Computed values

TlAgZn2O4 (space group R-3m, No. 166), (10-14) surface / DFT-r2SCAN / surface energy: 0.75 J/m²
Hf3Zn2 (space group I4/mmm, No. 139), (105) surface / DFT-r2SCAN / surface energy: 1.92 J/m²
vanadyl arsenate (VAsO5) (space group P1, No. 1), (101) surface / DFT-r2SCAN (remark: may be polar) / surface energy: 0.48 J/m²
Fe3TcO8 (space group C2), (001) surface / DFT-r2SCAN / surface energy: 0.46 J/m²
Cu2NiCl6 (space group C2/m, No. 12), (100) surface / r²SCAN+U / surface energy: 0.07 J/m²
Tl4SnS4 (space group C2/m, No. 12), (40-1) surface / r²SCAN+rVV10 / surface energy: 0.29 J/m²
Zr3O (space group P6/mmm), (20-21) surface / DFT-PBEsol / surface energy: 1.98 J/m²
Mg7Al22O40 (space group Cm), (001) surface / DFT-r2SCAN (remark: may be polar) / surface energy: 2.85 J/m²